First-principles data

At the PBEsol level, the (11-20) surface of RbGaSbH (P3m1) (8.7 Å film) shows a calculated min. direct gap of 1.631 eV.
At the r2SCAN level, Te incorporated on the Sb sublattice (Te_Sb) (next to 1 In and 5 Sn) in InSn2Sb3 (I4/mmm) (1 in 15) shows an a of 4.341 Å, a unit-cell parameter c of 18.35 Å, an average distance from the dopant site to its 6 nearest neighbors of 3.126 Å and a change in average atomic volume of 0.469 %.